DFT results

When a single Al adatom on Ti(0001) under 3% of biaxial compression is calculated with transition-state theory on PBEsol (remark: not checked against measurements; the search for paths was incomplete; probably depends on the cell's size; the program warned about an electronic state; the clean slab's structure differs between functionals; only a scale, as the barrier is under 3 kT), the single-path hopping rate in the most favorable direction at 25 °C is 1.4e+12 s⁻¹, the single-path hopping rate in the most favorable direction at 100 °C is 1.7e+12 s⁻¹, the single-path hopping rate in the most favorable direction at 250 °C is 2.2e+12 s⁻¹ and the single-path hopping rate in the most favorable direction at 400 °C is 2.5e+12 s⁻¹. When a single W adatom on the Cu_0.75Sn_0.25 top layer of Cu(111) is calculated with transition-state theory on RPBE with r2SCAN+rVV10's prefactor (remark: not checked against measurements; the adatom is metastable, as it's lower once it enters or rearranges the surface; functionals disagree on its spin; the added element's arrangement is assumed), the single-path hopping rate in the most favorable direction at 25 °C is 41000 s⁻¹, the single-path hopping rate in the most favorable direction at 100 °C is 1.5e+06 s⁻¹, the single-path hopping rate in the most favorable direction at 250 °C is 8.8e+07 s⁻¹ and the single-path hopping rate in the most favorable direction at 400 °C is 8.5e+08 s⁻¹. When one adsorbed P atom on an Pt(100) substrate is calculated with transition-state theory on RPBE with r2SCAN+rVV10's prefactor (remark: the same calculation in r2SCAN+rVV10 missed its lab check on barriers), the single-path hopping rate in the most favorable direction at 25 °C is 2.8e-09 s⁻¹, the single-path hopping rate in the most favorable direction at 100 °C is 5.3e-05 s⁻¹, the single-path hopping rate in the most favorable direction at 250 °C is 3.9 s⁻¹ and the single-path hopping rate in the most favorable direction at 400 °C is 2000 s⁻¹. When a single Al adatom on Ir(111) under 1.5% of biaxial tension is calculated with transition-state theory on r2SCAN+rVV10 (remark: not checked against measurements; the program warned about an electronic state), the single-path hopping rate in the most favorable direction at 25 °C is 2.6e+07 s⁻¹, the single-path hopping rate in the most favorable direction at 100 °C is 3e+08 s⁻¹, the single-path hopping rate in the most favorable direction at 250 °C is 4.9e+09 s⁻¹ and the single-path hopping rate in the most favorable direction at 400 °C is 2.3e+10 s⁻¹. When an individual germanium adatom on the surface of monolayer 1T-ZrS2 is calculated with transition-state theory on rev-vdW-DF2 with r2SCAN+rVV10's prefactor (remark: the same calculation in r2SCAN+rVV10 missed its lab check on barriers), the single-path hopping rate in the most favorable direction at 25 °C is 11000 s⁻¹, the single-path hopping rate in the most favorable direction at 100 °C is 540000 s⁻¹, the single-path hopping rate in the most favorable direction at 250 °C is 4.8e+07 s⁻¹ and the single-path hopping rate in the most favorable direction at 400 °C is 5.8e+08 s⁻¹. We ran transition-state theory on PBEsol on a single W adatom on the Al_0.75Mg_0.25 top layer of Al(111) (remark: not checked against measurements; the adatom is metastable, as it's lower once it enters or rearranges the surface; functionals disagree on its spin; the added element's arrangement is assumed; the prefactor is assumed, and may be tenfold off) and found that its single-path hopping rate in the most favorable direction at 25 °C is 2600 s⁻¹, its single-path hopping rate in the most favorable direction at 100 °C is 250000 s⁻¹, its single-path hopping rate in the most favorable direction at 250 °C is 4.9e+07 s⁻¹ and its single-path hopping rate in the most favorable direction at 400 °C is 9.8e+08 s⁻¹. We ran transition-state theory on r2SCAN+rVV10 with PBEsol's prefactor on one adsorbed Hf atom on an Pd(111) substrate (remark: this method missed its lab check on barriers; the slab's magnetism may be an artefact; only a scale, as the barrier is under 3 kT) and found that its single-path hopping rate in the most favorable direction at 250 °C is 2.2e+11 s⁻¹ and its single-path hopping rate in the most favorable direction at 400 °C is 3.6e+11 s⁻¹. When a single F adatom on bare rutile TiO2(110) is calculated with transition-state theory on PBEsol with r2SCAN+rVV10's prefactor (remark: the same calculation in r2SCAN+rVV10 missed its lab check on barriers; depends on the slab's thickness), the single-path hopping rate in the most favorable direction at 25 °C is 1.7e-09 s⁻¹, the single-path hopping rate in the most favorable direction at 100 °C is 3.3e-05 s⁻¹, the single-path hopping rate in the most favorable direction at 250 °C is 2.7 s⁻¹ and the single-path hopping rate in the most favorable direction at 400 °C is 1400 s⁻¹. When an individual sulfur adatom on the surface of monolayer 1T-SnS2 is calculated with transition-state theory on PBEsol (remark: the same calculation in r2SCAN+rVV10 missed its lab check on barriers; the prefactor is assumed, and may be tenfold off), the single-path hopping rate in the most favorable direction at 25 °C is 16 s⁻¹, the single-path hopping rate in the most favorable direction at 100 °C is 4400 s⁻¹, the single-path hopping rate in the most favorable direction at 250 °C is 2.7e+06 s⁻¹ and the single-path hopping rate in the most favorable direction at 400 °C is 1e+08 s⁻¹. We ran transition-state theory on r2SCAN+rVV10 with rev-vdW-DF2's prefactor on an isolated Na adatom on clean β-Mo2N(001) (remark: this method missed its lab check on barriers; the slab's magnetism may be an artefact; only a scale, as the barrier is under 3 kT) and found that its single-path hopping rate in the most favorable direction at 400 °C is 1.9e+11 s⁻¹. We ran transition-state theory on r2SCAN+rVV10 on one adsorbed Ir atom on an Au(111) substrate (remark: this method missed its lab check on barriers; functionals disagree on its spin; only a scale, as the barrier is under 3 kT) and found that its single-path hopping rate in the most favorable direction at 250 °C is 1.7e+11 s⁻¹ and its single-path hopping rate in the most favorable direction at 400 °C is 3.1e+11 s⁻¹. When a single O adatom on Ni(100) is calculated with transition-state theory on r2SCAN+rVV10 with RPBE's prefactor (remark: this method missed its lab check on barriers), the single-path hopping rate in the most favorable direction at 25 °C is 0.075 s⁻¹, the single-path hopping rate in the most favorable direction at 100 °C is 43 s⁻¹, the single-path hopping rate in the most favorable direction at 250 °C is 61000 s⁻¹ and the single-path hopping rate in the most favorable direction at 400 °C is 3.3e+06 s⁻¹. When a single H adatom on Rh(110) is calculated with transition-state theory on RPBE with PBEsol's prefactor (remark: the same calculation in r2SCAN+rVV10 missed its lab check on barriers; only a scale, as the barrier is under 3 kT), the single-path hopping rate in the most favorable direction at 400 °C is 1e+12 s⁻¹. When a single Mo adatom on single-layer WS2 with its in-plane lattice constant expanded by 1.5% in both directions is calculated with transition-state theory on r2SCAN+rVV10 (remark: this method missed its lab check on barriers; the adatom is metastable, as it's lower once it enters or rearranges the surface; functionals disagree on its spin; only a scale, as the barrier is under 3 kT), the single-path hopping rate in the most favorable direction at 250 °C is 2.2e+11 s⁻¹ and the single-path hopping rate in the most favorable direction at 400 °C is 3.6e+11 s⁻¹. We ran transition-state theory on PBEsol with r2SCAN+rVV10's prefactor on a single Ti atom adsorbed on Mo(110) at a biaxial strain of −3% (remark: not checked against measurements) and found that its single-path hopping rate in the most favorable direction at 25 °C is 4.3e+07 s⁻¹, its single-path hopping rate in the most favorable direction at 100 °C is 4.1e+08 s⁻¹, its single-path hopping rate in the most favorable direction at 250 °C is 5.4e+09 s⁻¹ and its single-path hopping rate in the most favorable direction at 400 °C is 2.3e+10 s⁻¹. We ran transition-state theory on r2SCAN+rVV10 on a single In adatom on monolayer MoTe2 (remark: this method missed its lab check on barriers) and found that its single-path hopping rate in the most favorable direction at 25 °C is 4.8e+09 s⁻¹, its single-path hopping rate in the most favorable direction at 100 °C is 1.6e+10 s⁻¹ and its single-path hopping rate in the most favorable direction at 250 °C is 5.9e+10 s⁻¹. When one adsorbed N atom on an Ta(100) substrate is calculated with transition-state theory on RPBE with r2SCAN+rVV10's prefactor (remark: the same calculation in r2SCAN+rVV10 missed its lab check on barriers), the single-path hopping rate in the most favorable direction at 25 °C is 4.5e-10 s⁻¹, the single-path hopping rate in the most favorable direction at 100 °C is 1.4e-05 s⁻¹, the single-path hopping rate in the most favorable direction at 250 °C is 1.8 s⁻¹ and the single-path hopping rate in the most favorable direction at 400 °C is 1200 s⁻¹. When one adsorbed Ir atom on an Zr(0001) substrate is calculated with transition-state theory on RPBE with PBEsol's prefactor (remark: the same calculation in r2SCAN+rVV10 missed its lab check on barriers; the adatom is metastable, as it's lower once it enters or rearranges the surface; the program warned about an electronic state; the slab's magnetism may be an artefact), the single-path hopping rate in the most favorable direction at 25 °C is 900000 s⁻¹, the single-path hopping rate in the most favorable direction at 100 °C is 1.8e+07 s⁻¹, the single-path hopping rate in the most favorable direction at 250 °C is 5.4e+08 s⁻¹ and the single-path hopping rate in the most favorable direction at 400 °C is 3.5e+09 s⁻¹. When one adsorbed Ga atom on an Zn(0001) substrate is calculated with transition-state theory on RPBE with r2SCAN+rVV10's prefactor (remark: the same calculation in r2SCAN+rVV10 missed its lab check on barriers; only a scale, as the barrier is under 3 kT), the single-path hopping rate in the most favorable direction at 25 °C is 5.8e+11 s⁻¹, the single-path hopping rate in the most favorable direction at 100 °C is 6.8e+11 s⁻¹, the single-path hopping rate in the most favorable direction at 250 °C is 8.1e+11 s⁻¹ and the single-path hopping rate in the most favorable direction at 400 °C is 8.9e+11 s⁻¹. We ran transition-state theory on rev-vdW-DF2 with r2SCAN+rVV10's prefactor on a single Cr adatom on monolayer 1T-PtS2 (remark: the same calculation in r2SCAN+rVV10 missed its lab check on barriers; a closer site of lower spin may have been missed) and found that its single-path hopping rate in the most favorable direction at 25 °C is 6.3e+08 s⁻¹, its single-path hopping rate in the most favorable direction at 100 °C is 3.5e+09 s⁻¹, its single-path hopping rate in the most favorable direction at 250 °C is 2.4e+10 s⁻¹ and its single-path hopping rate in the most favorable direction at 400 °C is 7.2e+10 s⁻¹. We ran transition-state theory on PBEsol with r2SCAN+rVV10's prefactor on one adsorbed Al atom on an Ag(110) substrate (remark: the same calculation in r2SCAN+rVV10 missed its lab check on barriers) and found that its single-path hopping rate in the most favorable direction at 25 °C is 4.2e+08 s⁻¹, its single-path hopping rate in the most favorable direction at 100 °C is 2.5e+09 s⁻¹, its single-path hopping rate in the most favorable direction at 250 °C is 2e+10 s⁻¹ and its single-path hopping rate in the most favorable direction at 400 °C is 6.1e+10 s⁻¹. When a single In adatom on Cl-terminated Si(111) (one Cl per surface Si atom) is calculated with transition-state theory on PBEsol with r2SCAN+rVV10's prefactor (remark: the same calculation in r2SCAN+rVV10 missed its lab check on barriers), the single-path hopping rate in the most favorable direction at 25 °C is 7.2e+09 s⁻¹ and the single-path hopping rate in the most favorable direction at 100 °C is 2.1e+10 s⁻¹. We ran transition-state theory on rev-vdW-DF2 with r2SCAN+rVV10's prefactor on a single Mn adatom on bare CoSi2(111), ending in a Si-Co-Si trilayer (remark: the same calculation in r2SCAN+rVV10 missed its lab check on barriers) and found that its single-path hopping rate in the most favorable direction at 25 °C is 2.6e-09 s⁻¹, its single-path hopping rate in the most favorable direction at 100 °C is 5.4e-05 s⁻¹, its single-path hopping rate in the most favorable direction at 250 °C is 4.5 s⁻¹ and its single-path hopping rate in the most favorable direction at 400 °C is 2400 s⁻¹. When an isolated Mn adatom on W(110) under 1.5% biaxial tensile strain is calculated with transition-state theory on RPBE with r2SCAN+rVV10's prefactor (remark: not checked against measurements), the single-path hopping rate in the most favorable direction at 25 °C is 4.7e+06 s⁻¹, the single-path hopping rate in the most favorable direction at 100 °C is 6.6e+07 s⁻¹, the single-path hopping rate in the most favorable direction at 250 °C is 1.3e+09 s⁻¹ and the single-path hopping rate in the most favorable direction at 400 °C is 7.2e+09 s⁻¹.